At the HISS level, HgCd4S4Te(010) [No. 8] (4.2 Å slab) shows a calculated energy band gap of 3.15 eV. At the HSE06 hybrid DFT level, PdNb6Ta5(001) [No. 71] (13.7 Å slab) shows a calculated energy band gap of 0.00 eV.